DFT results

a bilayer of α-In2Se3-type Ga2Te3 (fourfold side down) in AbBcA BaAcB stacking, sites lettered from the bottom, anions in capitals by rev-vdW-DF2 (remark: not checked against measurements; rough, as the gap is nearly or fully closed; a layer's own planes slip at some shifts, so it may keep its form only by symmetry) -> valence band maximum relative to the vacuum above -5.275 eV, conduction band minimum relative to the vacuum above -5.341 eV